Calculated properties

According to r2SCAN, cubic Hf3Al (space group Pm-3m, no. 221) has a N(EF) of 0.80 per eV per atom.
According to r2SCAN+rVV10, orthorhombic MnAuSe2 (space group Ibam, no. 72) has a N(EF) of 0.080 per eV per atom.
At the r2SCAN level, La2Ag2Sn3 (space group Cmcm) shows a N(EF) of 0.26 per eV per atom.
According to r2SCAN, tetragonal YPtSn3 (space group I4mm, no. 107) has a N(EF) of 0.25 per eV per atom.
According to r2SCAN, tetragonal CrPd5Ag2 (space group I4/mmm, no. 139) has a N(EF) of 0.79 per eV per atom.
At the r2SCAN+rVV10 level, tetragonal Ce2Sb (space group I4/mmm, no. 139) shows a N(EF) of 1.30 per eV per atom.
According to r2SCAN, orthorhombic Ba3Ga2Al3 (space group Cmcm, no. 63) has a N(EF) of 0.43 per eV per atom.
At the r2SCAN level, La2ZnAl3 (space group Fmmm) shows a N(EF) of 0.63 per eV per atom.